When Ga2Se2Te in I4_1md, tetragonal is calculated with optPBE-vdW, the calculated maximum gap around the Fermi energy is 1.734 eV and the calculated E_LUMO − E_HOMO is 1.734 eV.

We ran LC-ωPBE on neutral Mn on the In site (site 1 of 2) in MnIn2S2Se2 in C2, monoclinic (calculated in a cell of 35 atoms) (remark: doubtful) and found that its calculated maximum gap around the Fermi energy is 3.748 eV.

When a neutral missing Se atom in MgCd3SeTe3 in Amm2, orthorhombic (calculated in a cell of 32 atoms) is calculated with BEEF-vdW, the calculated maximum gap around the Fermi energy is 1.148 eV and the calculated E_LUMO − E_HOMO is 1.148 eV.

When BeZnSeTe in Pmm2, orthorhombic is calculated with PBEsol0, the calculated maximum gap around the Fermi energy is 2.847 eV and the calculated E_LUMO − E_HOMO is 2.847 eV.